the reaction MoH2(EtCp)2* → MoH(EtCp)2* + H* on Mo(110) was studied in RPBE//rev-vdW-DF2 (remark: it probably has a faster way to split), where its reaction barrier measured from the adsorbed reactant equals 0.21 eV and its transition-state energy referenced to the vapor-phase reactant equals -1.96 eV.
Within RPBE//rev-vdW-DF2, the reaction Ru(EtCp)2* → Ru(EtCp)* + (EtCp)* on Ru(0001) precovered with 0.6 (EtCp) per nm² (1.59 nm² cell) (remark: DFT didn't follow the whole path; the reactant is unbound in this method, so this means little) is found to have a reaction barrier measured from the adsorbed reactant of 1.86 eV.